Crystal, Case, Method, Remark, ⁶⁷Zn quadrupolar coupling constant C_Q [MHz], ηQ
melt-quenched amorphous InGaZnO4 (quench rate 3 K/ps), "Zn atom (bonded to 4 O; 3.65 Å from the defect) at an O vacancy holding one H (charge +1; as H on metal; the missing O was bonded to 2 Ga and 1 Zn; nearest metals Ga at 1.7 Å, Zn at 1.8 Å, Ga at 2.1 Å, Zn at 3.6 Å and In at 3.6 Å)", r2SCAN meta-GGA, such values missed their lab check; a learned potential made the glass; includes a lasting rearrangement of the glass, 27.6, 0.69